## K3As4OBr2Cl4F7 (P1), (001) surface
r2SCAN results
specific surface energy: 0.14 J/m²

## (01-13) MgAl₄Ti₅N₁₀ surface (P3m1, No. 156)
r2SCAN results
specific surface energy: 2.42 J/m²

## Th4CN3 (Pm-3m), (310) surface
r2SCAN results
specific surface energy: 1.45 J/m²

## (001) Zn₄SbPI₂ surface (I-42m, No. 121)
r2SCAN+rVV10 results
remark: may be polar
specific surface energy: 0.81 J/m²